Simulation summary

ZrNb2Si2C5 (P3m1), B substituting for C (next to 4 Nb), 1 in 20 by HLE17 => near-Fermi-level density of states (DOS, window half-width ≈ 0.4 eV) 0.315 states/eV per atom